Crystal; Space group; System; Theory; Result
copper; Fm-3m; foreign Al atom on the (100) crystal face, (9 -1 1) vicinal slab, no reconstruction, steps ∥ [011], terraces 11.4 Å across, 1 Al/7.6 Å of step, Al-for-Cu substitution in the surface layer at mid-terrace; PBEsol; "height above the unrelaxed terrace 0.05 Å; shortest Al-Cu distance 2.51 Å"
Ni; Fm-3m; adsorbed atomic O on the (111) surface, unreconstructed, with the A step (close-packed, with a square microfacet), on the vicinal (557) surface with terraces 12.0 Å wide, one O per 7.3 Å of step, with O in the terrace's middle, in an fcc hollow, bonded to 3 Ni of the terrace; PBEsol; "height above the unrelaxed terrace 1.15 Å; shortest O-Ni distance 1.81 Å"